First-principles data

Task: estimate the DFT (r2SCAN) result for C3S in P4/ncc, no. 130.
Answer: density 3.19 g/cm³, energy above competing phases 17 meV/atom and cohesive energy 6.08 eV/atom
Measurements on Ca3SiO5 (alite) find a density of 3.21 g/cm³.

Task: estimate the DFT-PBE result for BaCe₂Rh₆ in P3̄m1, no. 164.
Answer: density 10.10 g/cm³, energy above competing phases 12 meV/atom, cohesive energy 5.54 eV/atom and states at Fermi level 1.15 per eV per atom

Q: What does DFT (r2SCAN) give for GdCoGe in Pnma, no. 62?
A: The density is 8.88 g/cm³, the energy above competing phases is 42 meV/atom, the cohesive energy is 4.78 eV/atom and the states at Fermi level is 0.71 per eV per atom.

Q: What does DFT (r2SCAN) give for Li₂CaMgF₆ in Iba2, no. 45?
A: The density is 2.80 g/cm³, the energy above competing phases is 45 meV/atom and the cohesive energy is 4.86 eV/atom.

Task: estimate the r²SCAN+rVV10 result for Cu3PS4 in I-42m.
Answer: density 4.29 g/cm³, energy above competing phases 22 meV/atom and cohesive energy 3.88 eV/atom

Task: estimate the r²SCAN+D4 result for germanium(II) sulfide in Cmc2₁, no. 36.
Answer: density 4.02 g/cm³
When GeS (amorphous) is measured, the density is 3.31 g/cm³ (red-brown form, specific gravity).

Task: estimate the DFT (r2SCAN) result for CaTiF6 in R-3.
Answer: density 2.53 g/cm³ and cohesive energy 5.42 eV/atom

Task: estimate the DFT (r2SCAN) result for YMgNi in P6̄2m, no. 189.
Answer: density 4.75 g/cm³, energy above competing phases 33 meV/atom, cohesive energy 3.75 eV/atom and states at Fermi level 0.91 per eV per atom

Q: What does BEEF-vdW give for Ni₅Al₃Si₇ in C2, no. 5?
A: The density is 4.60 g/cm³ and the states at Fermi level is 0.20 per eV per atom.

Q: What does r²SCAN+rVV10 give for Ba₂ZnCl₆ in P2₁, no. 4?
A: The density is 3.47 g/cm³, the energy above competing phases is 19 meV/atom and the cohesive energy is 4.03 eV/atom.

Q: What does DFT-PBE give for Pt₂Al in Fm3̄m, no. 225?
A: The density is 14.03 g/cm³, the energy above competing phases is 59 meV/atom, the cohesive energy is 5.63 eV/atom and the states at Fermi level is 0.34 per eV per atom.

Q: What does r²SCAN+rVV10 give for ordered CdTe₀.₇₅S₀.₂₅ in Pmm2, no. 25?
A: The density is 5.62 g/cm³, the energy above competing phases is 21 meV/atom and the cohesive energy is 2.55 eV/atom.

Task: estimate the DFT-PBE result for BaY₄Ga₅ in Cmcm, no. 63.
Answer: density 5.24 g/cm³, energy above competing phases 26 meV/atom, cohesive energy 3.77 eV/atom and states at Fermi level 0.92 per eV per atom

Task: estimate the DFT (r2SCAN) result for cubic pyrochlore bismuth pyrotitanate.
Answer: density 7.56 g/cm³, energy above competing phases 56 meV/atom and cohesive energy 5.45 eV/atom

Task: estimate the r²SCAN+rVV10 result for Sc₂CBr₂ in R3̄m, no. 166.
Answer: density 4.37 g/cm³, energy above competing phases -55 meV/atom and cohesive energy 5.33 eV/atom

Task: estimate the r²SCAN+rVV10 result for LiCu in Pm3̄m, no. 221.
Answer: density 4.81 g/cm³, cohesive energy 2.76 eV/atom and states at Fermi level 0.296 per eV per atom

Task: estimate the DFT-PBEsol result for CdZnSiO4 in I212121.
Answer: density 5.15 g/cm³

Task: estimate the r²SCAN+rVV10 result for Ta₂SiO₇ in C2, no. 5.
Answer: density 6.96 g/cm³, energy above competing phases 36 meV/atom and cohesive energy 7.22 eV/atom

Q: What does DFT (r2SCAN) give for ordered W₀.₂₅Mo₁.₇₅N₃ in P1, no. 1?
A: The density is 8.50 g/cm³, the cohesive energy is 5.75 eV/atom and the states at Fermi level is 0.04 per eV per atom.

Task: estimate the DFT-PBE result for CeRh₃ in Pm3̄m, no. 221.
Answer: density 11.14 g/cm³, energy above competing phases -66 meV/atom, cohesive energy 6.00 eV/atom and states at Fermi level 0.84 per eV per atom

Task: estimate the DFT-PBE result for SrLaPt in Cmcm, no. 63.
Answer: density 6.72 g/cm³, energy above competing phases 28 meV/atom, cohesive energy 4.54 eV/atom and states at Fermi level 0.90 per eV per atom

Q: What does r²SCAN+rVV10 give for HgTi(AsO4)2 in C2/m?
A: The density is 5.24 g/cm³, the energy above competing phases is 28 meV/atom and the cohesive energy is 4.60 eV/atom.

Q: What does DFT (r2SCAN) give for Sr₃Ca₅Hf₄O₁₆ in C2, no. 5?
A: The density is 5.52 g/cm³, the energy above competing phases is 67 meV/atom and the cohesive energy is 6.56 eV/atom.

Task: estimate the DFT (r2SCAN) result for ThIr3Si2 in Imma.
Answer: density 14.52 g/cm³, energy above competing phases 31 meV/atom, cohesive energy 7.13 eV/atom and states at Fermi level 0.22 per eV per atom

Task: estimate the r²SCAN+rVV10 result for orthorhombic barium carbonate in Pnma, no. 62.
Answer: density 4.39 g/cm³, energy above competing phases -390 meV/atom and cohesive energy 6.19 eV/atom
In the lab, it shows a density of 4.308 g/cm³ (witherite, 299 K, X-ray cell volume).

Q: What does r²SCAN+rVV10 give for chromous chloride in C2/m, no. 12?
A: The density is 3.03 g/cm³, the energy above competing phases is -31 meV/atom and the cohesive energy is 3.57 eV/atom.
Experiment gives CrCl2 (Pnnm) a density of 2.9 g/cm³ (298 K) and a cohesive energy of 3.58 eV per atom (heats of formation).

Task: estimate the DFT (r2SCAN) result for B1 zirconium mononitride.
Answer: density 7.25 g/cm³, cohesive energy 7.18 eV/atom and states at Fermi level 0.325 per eV per atom
In experiments on it, the density is 7.349 g/cm³ (NaCl type, X-ray density) and the cohesive energy is 7.25 eV per atom (NaCl type).

Task: estimate the DFT (r2SCAN) result for In2Ge3Te3O18 in P321.
Answer: density 6.62 g/cm³, energy above competing phases 201 meV/atom and cohesive energy 4.12 eV/atom

Task: estimate the DFT (r2SCAN) result for NaAg₃S₂ in Fd3̄m, no. 227.
Answer: density 5.71 g/cm³, energy above competing phases -4 meV/atom and cohesive energy 3.06 eV/atom

Task: estimate the r²SCAN+rVV10 result for LuBiO4 in P2/m.
Answer: density 8.44 g/cm³, energy above competing phases 295 meV/atom and cohesive energy 5.05 eV/atom

Task: estimate the DFT (r2SCAN) result for Ga₁₅AlO₁₆(OH)₁₆ in P2, no. 3.
Answer: density 5.38 g/cm³, energy above competing phases 28 meV/atom and cohesive energy 4.47 eV/atom

Q: What does DFT-PBE give for BaTh₃Ir₄ in Pmmn, no. 59?
A: The density is 13.31 g/cm³, the energy above competing phases is 42 meV/atom, the cohesive energy is 7.02 eV/atom and the states at Fermi level is 0.54 per eV per atom.